LAK on r²SCAN geometries predicts that an O atom (neighbours Zn at 2.00 Å (which has 4 O), Zn at 2.07 Å (4 O), In at 2.09 Å (5 O), In at 2.19 Å (6 O); 3.06 Å from the defect) at an O vacancy (charge +1; the missing O was bonded to 1 In, 1 Ga and 1 Zn; nearest metals In at 1.9 Å, Zn at 2.2 Å, Ga at 2.8 Å, Zn at 3.1 Å and Zn at 3.3 Å) in amorphous In-Ga-Zn oxide (In:Ga:Zn = 1:1:4) (remark: not checked against measurements; a learned potential made the glass; it may ionize in a larger cell; this form is never the stable one in HSE06) has a ¹⁷O isotropic hyperfine coupling constant of -60.4 MHz, an oxygen-17 principal hyperfine parameter A of smallest magnitude of -51.5 MHz, a ¹⁷O hyperfine tensor eigenvalue of second-largest magnitude of -51.7 MHz and a largest-magnitude principal component of the oxygen-17 hyperfine interaction of -78.0 MHz. r²SCAN gives a freestanding 1.73 nm (111) film of NiAl [No. 221] (21 atomic layers, Al-terminated on both sides, T = 300 K, transport along [1-21]) (remark: not checked against measurements) a ballistic conductance normalised to width of 15.8 G₀/nm, a Sharvin conductance per unit cross section GSh/A of 0.707 ×10¹⁵ S/m², a ballistic conductance per unit area relative to bulk of 0.675 and a bulk-normalized conductivity (CRTA, same τ as bulk) of 0.592. HSE06 predicts that nitrogen incorporated in place of oxygen in the amorphous Ga2O3 network (O site originally coordinated by three Ga atoms at 1.84, 1.84 and 1.91 Å) (remark: a learned potential made the glass; not checked against measurements, and a related check on crystals missed; one site in one model; may include the glass's own relaxation) has a (+/−) level relative to the valence band maximum of 1.64 eV. B2GP-PLYP-D3(BJ)//ωB97X-D3(BJ) predicts that the gas-phase electron-impact dissociative ionization e + Ru(OAc)3 → Ru(OAc)2⁺ + OAc + 2e (remark: not checked against measurements) has a thermochemical threshold at 0 K of 11.13 eV. harmonic transition-state theory on rev-vdW-DF2 predicts that the reaction IrF6* + BH2* → IrF5* + BH2F* on Ir(211) (remark: this method missed its lab check on barriers; DFT didn't follow the whole path; further bonds break past the saddle) has a log10(kf/s⁻¹) at 200 °C, per site at unit coverages of 8.2, a log10(kf/s⁻¹) at 300 °C, per site at unit coverages of 9.0 and a log10(kf/s⁻¹) at 400 °C, per site at unit coverages of 9.6. r²SCAN predicts that an O atom (bonded to 1 In and 2 Ga; 3.97 Å from the defect) (the higher in coupling of 2 such) at interstitial H (charge +1; as a hydroxyl; nearest metals Zn at 2.3 Å, Zn at 2.4 Å, In at 2.5 Å, Ga at 2.7 Å and Ga at 3.4 Å) in low-density amorphous InGaZnO4 (5.53 g/cm³) (remark: such values missed their lab check; a learned potential made the glass) has a C_Q(¹⁷O) of 6.01 MHz and an EFG tensor asymmetry of 0.32. rev-vdW-DF2 predicts that Sn(NMe2)4 adsorbed on bare Mo(110) (coverage 0.89 per nm², reacted: split into SnC4H12N2 (on Mo) and 2 × C2H6N (on Mo), 2 Sn-N bonds opened) (remark: the same calculation in r2SCAN+rVV10 missed its lab check; other products may be lower) has an E_ads for reactive adsorption from the gas phase (negative if exothermic) of -6.04 eV. r²SCAN+rVV10 gives antipolar orthorhombic Pbca ZrO2 with a barium cation fraction of 3.12% and a compensating oxygen-vacancy concentration of 1.56% of O sites (in-plane lattice fixed to the polar phase's (111) plane at -3% biaxial strain, most stable orientation of this phase, one Zr31BaO63 special quasirandom structure) an effective coordination number of Ba of 7.1, a mean bond length at Ba sites of 2.613 Å, an effective coordination number of Zr of 6.7, a mean bond length at Zr sites of 2.126 Å, an effective coordination number of O of 3.3 and a mean bond length at O sites of 2.126 Å. r²SCAN+rVV10 gives AlMe3 adsorbed on bare β-Si3N4(10-10) (coverage 0.76 per nm², reacted: split into AlCH3 (on N) and 2 × CH3 (on Si), 2 Al-C bonds opened) a shortest bond from adsorbate Al to surface N of 1.84 Å and a shortest bond from adsorbate C to surface Si of 1.84 Å. PBEsol predicts that the band of the rock of NH2 bonded to Si (4 modes per cell) at the reacting site before the step N-H* + MoO2Cl2 → N-MoO2Cl* + HCl on silicon (100)-(2×1) surface with one NH2 group and one hydrogen atom per dimer and the groups lined up on one side of the row (A_cell = 1.2 nm²) (remark: not checked against measurements; rough, from few k-points) has an infrared intensity per cell, sum of the two in-plane polarizations of 380 km/mol. r²SCAN+rVV10 predicts that the reaction O-AlMe(OiPr)* → O-AlHMe* + Me2C=O (β-hydride elimination; following O-H* + AlMe2(OiPr) → O-AlMe(OiPr)* + CH4; the grafted Al is bonded to one O and one OH of the surface) on α-cristobalite SiO2(101) with 4.9 single silanols per nm² (1.63 nm² cell) (remark: not checked against measurements) has a reaction energy including product desorption of 2.73 eV, a ΔEr at the best site identified, products at infinite separation of 2.59 eV, a pre-desorption reaction energy (to adsorbed products) of 1.87 eV and a ΔE_des of the gaseous product of 0.86 eV. ωB97M-V//PBE0-D3(BJ) gives the gas-phase reaction PEt → P + Et a bond dissociation energy at 298 K (as an enthalpy) of 261.8 kJ mol⁻¹, a Gibbs free energy of reaction at 298 K and 1 bar of 222 kJ mol⁻¹, a Gibbs free energy of reaction at 500 K and 1 bar of 196 kJ mol⁻¹ and a Gibbs free energy of reaction at 700 K and 1 bar of 169 kJ mol⁻¹.